near-interface V_N in a SiO<sub>2</sub>/Si<sub>3</sub>N<sub>4</sub> stack (3-coordinated site (all Si) in amorphous Si<sub>3</sub>N<sub>4</sub>, 0.7 Å away from interface 1) was studied in HSE06 (remark: one site in one model; a metastable level; the defect moves or rebonds away from this site; this method missed its lab check; includes rebonding), where its E − E<sub>V</sub> of amorphous Si<sub>3</sub>N<sub>4</sub> for the vertical 0 → +1 transition equals 0.50 eV, its lattice relaxation energy following the vertical 0 → +1 transition equals 2.95 eV and its 1D configuration coordinate offset ΔQ, charge states +1/0 equals 16.6 amu^½ Å.